{"compound": "amorphous SiO2 with 4.1 OH per 100 Å² of surface", "system": "(ethylcyclopentadienyl)(pyrrolyl)ruthenium adsorbed on a full inhibitor layer of bis(dimethylamino)dimethylsilane (bound by SiMe2(NMe2)2 + H* → SiC4H12N* + C2H7N; 2.1 per nm²), less one molecule per cell,, 1.45 nm² periodic slab, gas held at 10 Pa", "method": "transition-state theory on rev-vdW-DF2//r2SCAN+rVV10", "remark": "not checked against measurements; one patch of a glass that a learned potential made; the reference layer relaxed to a lower form; the slab has a lower form; with estimated vibrations", "lg θ_eq for molecular adsorption at 250 °C, with no reactions considered": -5.1}
{"compound": "amorphous Si3N4 with surface densities of 4.3 NH2 and 4.3 NH per nm²", "system": "Mo(CO)6 adsorbed on a full inhibitor layer of CF3COOH (bound by CF3COOH + NH2* → C2O2F3* + NH3; 3.4 per nm²), 1.16 nm² periodic slab, gas held at 10 Pa", "method": "transition-state theory on HSE06-D3(BJ)//r2SCAN+rVV10", "remark": "not checked against measurements; one patch of a glass that a learned potential made; the slab has a lower form; with estimated vibrations", "lg θ_eq for molecular adsorption at 250 °C, with no reactions considered": -8.7}
{"compound": "(OH + H)/Si(100)-(2×1) (1 OH and 1 H per dimer, all OH on the same side of the row)", "system": "aniline adsorbed, 1.18 nm² periodic slab, gas held at 10 Pa", "method": "transition-state theory on rev-vdW-DF2//r2SCAN+rVV10", "remark": "not checked against measurements", "lg θ_eq for molecular adsorption at 250 °C, with no reactions considered": -7.1}
{"compound": "bare Mo(110)", "system": "MoO2Cl2 adsorbed on a full inhibitor layer of acetylacetone (enol) (bound by Hacac → C5H7O2* + ½ H2; 3.3 per nm²), less one molecule per cell,, 1.54 nm² cell, gas at 10 Pa", "method": "transition-state theory on optB88-vdW//r2SCAN+rVV10", "remark": "not checked against measurements; its electronic state is in doubt; with estimated vibrations", "lg θ_eq for molecular adsorption at 400 °C, with no reactions considered": 0.0}
{"compound": "W(110) (clean surface)", "system": "tetrakis(dimethylamido)molybdenum adsorbed, 1.13 nm² periodic slab, gas held at 10 Pa", "method": "transition-state theory on optB88-vdW//r2SCAN+rVV10", "remark": "not checked against measurements; a lower, reacted state exists; the adsorbed molecule has a nearly broken bond", "lg θ_eq for molecular adsorption at 250 °C, with no reactions considered": 0.0}
{"compound": "a-MoO3 surface (4.1 OH nm⁻²) representing the native oxide of molybdenum", "system": "MoO2Br2 adsorbed, 1.46 nm² periodic slab, gas held at 10 Pa", "method": "transition-state theory on HSE06-D3(BJ)//r2SCAN+rVV10", "remark": "not checked against measurements; one patch of a glass that a learned potential made", "lg θ_eq for molecular adsorption at 250 °C, with no reactions considered": -6.6}
{"compound": "clean TiN(100)", "system": "tricarbonyl(trimethylenemethane)ruthenium adsorbed on a full inhibitor layer of butanal (bound by butanal → C4H7O* + ½ H2; 5.6 per nm²), 1.78 nm² periodic slab, gas held at 10 Pa", "method": "transition-state theory on r2SCAN+rVV10", "remark": "not checked against measurements; its electronic state is in doubt; with estimated vibrations", "lg θ_eq for molecular adsorption at 250 °C, with no reactions considered": -9.6}
{"compound": "amorphous Al2O3 with 7.2 OH per 100 Å² of surface", "system": "isopropoxodimethylaluminium adsorbed on a full inhibitor layer of aniline (bound by aniline + OH* → C6H6N* + H2O; 4.5 per nm²), 1.11 nm² periodic slab, gas held at 10 Pa", "method": "transition-state theory on ωB97M-V//r2SCAN+rVV10", "remark": "not checked against measurements; one patch of a glass that a learned potential made; the slab has a lower form; with estimated vibrations", "lg θ_eq for molecular adsorption at 250 °C, with no reactions considered": -8.5}